atomic hydrogen incorporated interstitially just below the (100)-oriented Ir surface (1.7 H/nm², most stable site at a depth of 2.15–4.3 Å) was studied in rev-vdW-DF2 (remark: the real surface reconstructs, unlike this one), where its z(H) − z(top atoms of clean surface) equals -3.67 angstrom, its H–Ir nearest-neighbour distance equals 1.92 angstrom and its Bader charge on H equals 0.01 e.